F2MnNiO2 (P2/c) | r2SCAN+U and HSE06 | highest polar LO phonon frequency: 749 cm⁻¹
MgMnO6Ti2 (R3), at 600 kelvin | r2SCAN+U | phonon frequency at which cumulative κ_lat reaches 50% of the total: 81 cm⁻¹ | phonon frequency at which cumulative κ_lat reaches 90% of the total: 252 cm⁻¹
CoLaN3 (P-1) | DFT (r2SCAN) | V/N: 15.4 A^3/atom
Ba5OSe4 (I4), holes | r2SCAN + SOC | thermoelectric power at 300 K and a carrier density of 1e+18 cm⁻³: 538 uV/K | thermoelectric power at 300 K and a carrier density of 1e+19 cm⁻³: 344 uV/K | thermoelectric power at 300 K and a carrier density of 1e+20 cm⁻³: 182 uV/K | thermoelectric power at 300 K and a carrier density of 1e+21 cm⁻³: 78 uV/K